First-principles data

BN [Fmm2], uniaxial strain ε = -3% along [010] / r2SCAN+rVV10 / harmonic average of the effective mass of holes over crystal directions: 0.921 m_0 / strain-induced change in total energy: 1.639 meV per atom / uniaxial stress σ (positive in tension): -1.470 GPa